Within HSE06, ordered Ba0.5Ca0.5Pb2 (space group Pnma) (+4.5% biaxial strain in the (010) plane, other dimensions held) is found to have a computed E_g of 0.00 eV.
Ta3Ru (space group P4/mmm) (+0.75% biaxial strain in the (001) plane) was studied in r²SCAN, where its lattice parameter along the a axis equals 3.228 angstrom, its lattice parameter c equals 6.523 angstrom, its crystallographic density D_x equals 15.73 g/cm³, its mean nearest-neighbour (NN) spacing equals 2.792 angstrom, its shortest bond length from Ta to its first coordination sphere equals 2.779 angstrom and its maximum first-shell Ta–neighbour separation r_max equals 3.354 angstrom.
Within WC, TaWCu2Rh2 (space group Imm2) (remark: doubtful: it includes the strain energy of another functional's geometry) is found to have a heat of formation of 0.04 eV atom⁻¹.
Within SevenNet-l3i5 (machine-learned potential), NiWSe4 (space group P2/c) is found to have an average volume per atom of 19.2 Å^3/atom.
SrFe2Se4 (space group I4/m) was studied in SevenNet-0 (machine-learned potential) (remark: without LO-TO splitting), where its ω_max(Γ) equals 307 1/cm.
HfTaSi3C5 (space group Cm) (on the lattice of TaTiSi3C5) was studied in PBEsol, where its electronic density of states near the Fermi level (within about 0.2 eV) equals 0.209 states/eV per atom.
Within PET-OMAD-S (machine-learned potential), TiVB2 (space group Pmc2_1) is found to have an average volume per atom of 9.6 Å^3/atom.
CoPt4Ni2Cu (space group P4mm) was studied in HSE06, where its computed E_g equals 0.00 eV.
Sc2GaSb (space group Cmcm) (-2.4% uniaxial strain along [001]) was studied in PBEsol, where its average volume per atom equals 21.8 Å^3/atom.
Be2PN3 (space group Cmc2_1) was studied in r²SCAN, where its hole conductivity effective mass (directional harmonic mean) equals 0.963 m_0.
CdSnS (space group Cmcm) (at 1 GPa) was studied in HSE06, where its computed E_g equals 0.00 eV.
Sr2AuO2I (space group R-3m) was studied in MGGAC, where its electron effective mass equals 0.61 m_0.
Within MACE-MPA-0 (machine-learned potential), K2SrSb2O7 (space group I4/mmm) is found to have a heat of formation of -1.98 eV atom⁻¹.
Ba3SrFe2Se9 (space group P3m1) was studied in r²SCAN (remark: not the ground state), where its heat of formation equals -1.20 eV atom⁻¹.
Ge3S2Te4 (space group P3m1) (+0.5% biaxial strain in the (0001) plane) was studied in r2SCAN+rVV10, where its electronic density of states near the Fermi level (within about 0.2 eV) equals 0.600 states/eV per atom, its strain energy equals 0.385 meV per atom and its mean in-plane stress (negative in compression) equals 0.480 GPa.
Within r²SCAN, Ba3As2P (space group P-62m) is found to have an electron effective mass of 0.28 m_0.
AuS2TaO7 (space group Cmcm) was studied in r²SCAN (remark: doubtful: it includes the strain energy of another functional's geometry), where its heat of formation equals -1.51 eV atom⁻¹.
Within HSE06, carbon diselenide (space group Pa-3) is found to have an electron effective mass of 1.63 m_0.
Within PBEsol, CrPt2Sn (space group Fm-3m) (remark: not the ground state; without LO-TO splitting) is found to have an ω_max(Γ) of 192 1/cm.
Within PBEsol, Cr5NiTe8 (space group P2/m) is found to have an average volume per atom of 22.0 Å^3/atom.
Ca2MoRuO6 (space group C2/m) was studied in mBEEF, where its average volume per atom equals 11.3 Å^3/atom.
Mg2NiAl (space group P6_3/mmc) (+0.75% uniaxial strain along [1-100]) was studied in PBEsol, where its average volume per atom equals 16.5 Å^3/atom.
Within HSE06+D3(BJ), C12H14N4O6Hg (space group P-1) (remark: doubtful: it includes the strain energy of another functional's geometry) is found to have a heat of formation of -0.36 eV atom⁻¹.
CoPd2NiSi4 (space group Pm) (-1% biaxial strain in the (001) plane) was studied in r²SCAN, where its average volume per atom equals 13.1 Å^3/atom.
Within PBEsol+DMFT, PbRuO3 (space group Pnma) (at 2 GPa) is found to have a maximum long-time d-shell magnetic moment in the paramagnetic phase of 0.850 μ_B, a largest instantaneous d-electron local moment of 1.692 μ_B and a quasiparticle mass renormalization of 1.923.
Ag2MoBr6 (space group R-3) (+1% uniaxial strain along [11-20]) was studied in HSEsol, where its largest atomic spin magnetic moment equals 1.845 μ_B.
ordered In0.375Ga0.5Al0.125As (space group Pm) (+1% biaxial strain in the (010) plane) was studied in GW (G0W0 from r2SCAN), where its computed E_g equals 0.59 eV.
BaPd2Cd (space group Pmmn) (on the lattice of BaPd2Ga) was studied in TM, where its computed E_g equals 0.00 eV.
Rh3Ni5 (space group I-4m2) was studied in LDA (remark: doubtful: it includes the strain energy of another functional's geometry), where its heat of formation equals 0.06 eV atom⁻¹.
Experimentally, WO3 (P21/c) at ambient pressure has an electron mass of 0.9 m_e (298 K, approximate value). cubic tungsten(VI) oxide (at 20 GPa) was studied in HSE06 (remark: doubtful), where its electron effective mass equals 0.26 m_0.
Cs3TiF6 (space group I4/mmm) was studied in SCAN, where its largest atomic spin magnetic moment equals 0.824 μ_B.
Within HSEsol, Hf5Os4Co (space group P4/mmm) (-1.5% biaxial strain in the (001) plane) is found to have a computed E_g of 0.00 eV.